First-principles data

Cu (111), bare, H2O adsorbed on a full inhibitor layer of 1,3-dimethylimidazol-2-ylidene (bound by IMe → C5H7N2* + ½ H2; 3.4 per nm²), 1.48 nm² supercell, gas pressure 10 Pa; transition-state theory on rev-vdW-DF2//r2SCAN+rVV10 (remark: r2SCAN+rVV10 missed its lab check on layers' densities and losses); base-10 logarithm of the equilibrium fractional coverage of the intact adsorbate at 250 °C, without reactions -7.1
Ru (0001), bare, bis(ethylcyclopentadienyl)manganese adsorbed, 1.01 nm² supercell, gas pressure 10 Pa; transition-state theory on r2SCAN+rVV10 (remark: crowded by its periodic images; the adsorbed molecule has a nearly broken bond; the gas's spin state is unsure); base-10 logarithm of the equilibrium fractional coverage of the intact adsorbate at 250 °C, without reactions 0.0
a-HfO₂ with a surface OH coverage of 6.7 per nm², SiCl4 adsorbed, 1.19 nm² supercell, gas pressure 10 Pa; transition-state theory on r2SCAN+rVV10 (remark: not checked against measurements; one patch of a glass that a learned potential made); base-10 logarithm of the equilibrium fractional coverage of the intact adsorbate at 250 °C, without reactions -0.9
clean TiN(100) surface, tricarbonyl(cycloheptatriene)molybdenum adsorbed on a full inhibitor layer of acetylacetone (enol) (bound by Hacac → C5H7O2* + ½ H2; 3.4 per nm²), less one molecule per cell,, 1.78 nm² supercell, gas pressure 10 Pa; transition-state theory on rev-vdW-DF2//r2SCAN+rVV10 (remark: not checked against measurements; with estimated vibrations); base-10 logarithm of the equilibrium fractional coverage of the intact adsorbate at 250 °C, without reactions -13.5
methyl-terminated amorphous SiO₂ with residual OH (2.8 Si-CH₃ and 1.4 OH per nm²), a model of SiOCH, bis(cyclopentadienyl)nickel adsorbed on a full inhibitor layer of (dimethylamino)trimethylsilane (bound by SiMe3(NMe2) + H* → SiC3H9* + C2H7N; 0.7 per nm²), 1.45 nm² supercell, gas pressure 10 Pa; transition-state theory on HSE06-D3(BJ)//r2SCAN+rVV10 (remark: not checked against measurements; one patch of a glass that a learned potential made; the slab may have a lower form; with estimated vibrations); base-10 logarithm of the equilibrium fractional coverage of the intact adsorbate at 250 °C, without reactions -6.7
W (110), bare, MoCl5 adsorbed on a full inhibitor layer of imidazole (bound by imidazole → C3H3N2* + ½ H2; 6.1 per nm²), 1.48 nm² supercell, gas pressure 10 Pa; transition-state theory on r2SCAN+rVV10 (remark: not checked against measurements; each molecule is taken to wait as the bound ion; the adsorbed precursor is ionized, so this holds only at about one per cell; with estimated vibrations); base-10 logarithm of the equilibrium fractional coverage of the intact adsorbate at 400 °C, without reactions 0.0
Mo (110), bare, dicarbonyl(methylcyclopentadienyl)(nitrosyl)molybdenum adsorbed on a full inhibitor layer of aniline (bound by aniline → C6H6N* + ½ H2; 2.6 per nm²), less one molecule per cell,, 1.54 nm² supercell, gas pressure 10 Pa; transition-state theory on optB88-vdW//r2SCAN+rVV10 (remark: not checked against measurements; the adsorbed molecule has taken so much charge that it has all but reacted; with estimated vibrations); base-10 logarithm of the equilibrium fractional coverage of the intact adsorbate at 250 °C, without reactions 0.0
amorphous Si₃N₄ surface with 4.3 NH₂ nm⁻² and 4.3 NH nm⁻², tetrakis(dimethylamido)hafnium adsorbed on a full inhibitor layer of 1,2-ethanedithiol (bound by ethanedithiol + NH2* → C2H5S2* + NH3; 3.4 per nm²), less one molecule per cell,, 1.16 nm² supercell, gas pressure 10 Pa; transition-state theory on ωB97M-V//r2SCAN+rVV10 (remark: not checked against measurements; one patch of a glass that a learned potential made; the reference layer relaxed to a lower form; the slab has a lower form; with estimated vibrations); base-10 logarithm of the equilibrium fractional coverage of the intact adsorbate at 250 °C, without reactions -6.4